compound & space group & system & functional & result \\
\hline
CaAg2Te2 & P-3m1, No. 164 & conduction electrons & HSE06 + spin-orbit coupling & Seebeck coefficient at 900 K and a carrier concentration of 1e+18 cm⁻³ -405 μV K⁻¹; Seebeck coefficient at 900 K and a carrier concentration of 1e+19 cm⁻³ -217 μV K⁻¹; Seebeck coefficient at 900 K and a carrier concentration of 1e+20 cm⁻³ -86 μV K⁻¹ \\
Ga2TeSe2 & I41md, No. 109 & - & r²SCAN + spin-orbit coupling & σa/τ (undoped, 900 K) 6.3e-05 ×10¹⁸ per Ω m s; intrinsic σ/τ along c at 900 K 6.3e-05 ×10¹⁸ per Ω m s \\
C2H8NNaO6P2 & P-1, No. 2 & conduction electrons & r²SCAN + spin-orbit coupling & Seebeck coefficient at 900 K and a carrier concentration of 1e+18 cm⁻³ -608 μV K⁻¹; Seebeck coefficient at 900 K and a carrier concentration of 1e+19 cm⁻³ -410 μV K⁻¹; Seebeck coefficient at 900 K and a carrier concentration of 1e+20 cm⁻³ -218 μV K⁻¹; Seebeck coefficient at 900 K and a carrier concentration of 1e+21 cm⁻³ -58 μV K⁻¹ \\
Fe3Co & P4/mmm, No. 123 & - & DFT-PBEsol & electron-phonon resistivity at 300 K 5.4 μΩ cm \\